Simulation summary

With PBEsol, we obtain for K2Tl3InBr6 (C2, No. 5) (biaxially strained by +1% in the (001) plane) a lowest optical-branch frequency at the BZ center (negative for an imaginary mode) of 24.51 1/cm, an average ε∞ of 4.409 and a direction-averaged n(0) of 2.100.

Calculations on PoGa2Se4 (I4/m) with r2SCAN yield a lowest optical-branch frequency at the BZ center (negative for an imaginary mode) of 78.43 1/cm, an average ε∞ of 8.165, a direction-averaged n(0) of 2.857 and a ne − no of -0.399.

With r2SCAN, we obtain for Sc5InN6 (P2/m) a lowest optical-branch frequency at the BZ center (negative for an imaginary mode) of 128.6 1/cm.

Calculations on BaSrNb2O6 (Fm-3m) (at 7.5 GPa) with SOGGA yield a lowest optical-branch frequency at the BZ center (negative for an imaginary mode) of 70.05 1/cm.